Computed values

Calculations on the etch step H2O2(g) → H2O (near the surface, with no covalent bond to it) + O (on the site's neighbour Si and a further Si), with the surface's Si-Si parted (the first reaction of H2O2 near the C-Si back bond of (*Si)2(*SiH)CH; C in place of the reacting Si atom) on Si(100)-(2×1), with one H on each dimer atom (1.18 nm² cell) with transition-state theory on r²SCAN+rVV10 (remark: this method missed its lab check on barriers; another bond may react more easily) yield a log10 of the rate of crossing the barrier in s⁻¹ (from the gas at 1 Torr, per free site, 25 °C) of -0.1, a log10 of the rate of crossing the barrier in s⁻¹ (from the gas at 1 Torr, per free site, 250 °C) of 1.0, a log10 of the rate of crossing the barrier in s⁻¹ (from the gas at 1 Torr, per free site, 600 °C) of 1.8, a log10 of the rate constant of crossing the barrier in s⁻¹ (from the adsorbed state, 25 °C) of 3.8, a log10 of the rate constant of crossing the barrier in s⁻¹ (from the adsorbed state, 250 °C) of 7.3 and a log10 of the rate constant of crossing the barrier in s⁻¹ (from the adsorbed state, 600 °C) of 9.2.
With transition-state theory on HSE06-D3(BJ)//r²SCAN+rVV10 with a CCSD(T) cluster correction, we obtain for the etch step (*O)3SiF + HF(g) → (*O)2SiF2 + *OH (HF breaking the Si-O back bond, with a neighbouring group of the surface as the proton's relay) on α-cristobalite SiO2(101) with 4.9 NH2 per nm² (1.63 nm² cell) (remark: r2SCAN+rVV10 missed its lab check on barriers; the surface is metastable, as it has a lower form) a log10 of the rate of crossing the barrier in s⁻¹ (from the gas at 1 Torr, per free site, 25 °C) of -10.4, a log10 of the rate of crossing the barrier in s⁻¹ (from the gas at 1 Torr, per free site, 250 °C) of -5.0, a log10 of the rate of crossing the barrier in s⁻¹ (from the gas at 1 Torr, per free site, 600 °C) of -2.1, a log10 of the rate constant of crossing the barrier in s⁻¹ (from the adsorbed state, 25 °C) of -9.9, a log10 of the rate constant of crossing the barrier in s⁻¹ (from the adsorbed state, 250 °C) of -0.4 and a log10 of the rate constant of crossing the barrier in s⁻¹ (from the adsorbed state, 600 °C) of 4.6.
Calculations on the etch step (*Ge)GeH2Cl + H(g) → *Ge• + GeH3Cl(g) (H• breaking the last Ge-Ge back bond) on Ge(111), with one H on each top Ge atom (1.25 nm² cell) with transition-state theory on r²SCAN+rVV10 (remark: this method missed its lab check on barriers; semilocal DFT tends to lower or remove radicals' barriers) yield a log10 of the rate of crossing the barrier in s⁻¹ (from the gas at 1 Torr, per free site, 25 °C) of 4.6, a log10 of the rate of crossing the barrier in s⁻¹ (from the gas at 1 Torr, per free site, 250 °C) of 4.9 and a log10 of the rate of crossing the barrier in s⁻¹ (from the gas at 1 Torr, per free site, 600 °C) of 5.1.
Calculations on the etch step (*N)2Si(OH)2 + H2O(g) → (*N)Si(OH)3 + *NH (H2O breaking the Si-N back bond; once the site has reacted with 1 H2O) on amorphous Si3N4 slab bearing 4.3 NH2 and 4.3 NH per square nanometer of surface (fourfold-coordinated Si, initially 1.65/1.66 Å from its O neighbors and 1.74/1.74 Å from its N neighbors, 1.74 Å bond dissociates, 1.16 nm² simulation cell) with transition-state theory on rev-vdW-DF2//r²SCAN+rVV10 (remark: r2SCAN+rVV10 missed its lab check on barriers; its edge-sharing tetrahedra may be unusually reactive; one patch of a glass that a learned potential made; one site of one small amorphous model; the surface is metastable, as it has a lower form) yield a log10 of the rate of crossing the barrier in s⁻¹ (from the gas at 1 Torr, per free site, 25 °C) of -11.8, a log10 of the rate of crossing the barrier in s⁻¹ (from the gas at 1 Torr, per free site, 250 °C) of -6.0, a log10 of the rate of crossing the barrier in s⁻¹ (from the gas at 1 Torr, per free site, 600 °C) of -2.8, a log10 of the rate constant of crossing the barrier in s⁻¹ (from the adsorbed state, 25 °C) of -11.5, a log10 of the rate constant of crossing the barrier in s⁻¹ (from the adsorbed state, 250 °C) of -1.1 and a log10 of the rate constant of crossing the barrier in s⁻¹ (from the adsorbed state, 600 °C) of 4.5.